Calculated properties

KP (P212121), (100) surface, 6.0 Å film | r2SCAN | average nearest-neighbor distance 2.678 angstrom | film thickness t from the outermost nuclear positions 5.403 angstrom | shortest interatomic distance 2.108 angstrom